Computed values

## TiO2 [Pnma], (001) surface, 18.1 Å film
B3LYP results
electron affinity: 3.48 eV
measured: TiO2 (rutile, P42/mnm): electron affinity = 4 eV

## trigonal C2 K2 Pt1 [No. 164], (11$\bar{2}$0) surface plane, film thickness 5.1 Å
TPSS results
electron affinity: 0.58 eV

## lithium iodide, (001) slab, ca. 15 Å thick, outermost lithium exchanged for silver
HSE06@PBE results
electron affinity: 3.77 eV

## molybdenum diselenide, neutral Se-on-Mo antisite defect (Se$_{Mo}$) in a sheet, supercell size: 36 atoms
HSE results
electron affinity: 4.62 eV